DFT results

| crystal | symmetry | system | method | remark | lowest eigenvalue of the elastic dipole tensor in charge state 0 (positive for lattice expansion) [eV] | P2 (q = 0), elastic dipole tensor eigenvalue with P1 ≤ P2 ≤ P3 (positive for expansion) [eV] | maximum eigenvalue of the elastic dipole tensor Pij for q = 0 (positive = expansive) [eV] |
|---|---|---|---|---|---|---|---|
| θ-Al2O3 | C2/m | F on O's site next to Mg on Al's site, in its lowest form at each charge | DD-r2SCAN | not checked against measurements | 5.1 | 7.3 | 9.4 |